DFT results

- Cu in Fm-3m, cubic, pair of substitutional molybdenum (replacing copper) and interstitial hydrogen atoms, separated by 4.04 Å, 1 host atom adjacent to both, 6 Cu around H, 108-site supercell: RPBE on rescaled r2SCAN geometries (remark: not checked against measurements) binding energy Eb (positive values indicate an attractive interaction) 0.064 eV
- Al in Fm-3m, F-F pair (F off-centre on a vacant Al site), 108-site supercell, 2.28 Å apart, on lattice sites 4.88 Å apart, sharing 2 host neighbours, each F beside 3 Al: r²SCAN (remark: this method missed its lab check on indium's pairs in Cu and Ag; may include binding to the vacancy beside F; the interaction reaches far, so further shells and periodic images may matter) binding energy Eb (positive values indicate an attractive interaction) 0.383 eV